DFT results

Sn$_{4}$Se$_{3}$S in #221 by r2SCAN meta-GGA (remark: doubtful: it includes the strain energy of another functional's geometry) → energy of mixing from SnSe and SnS in the Fm-3m structure 9.865 meV/atom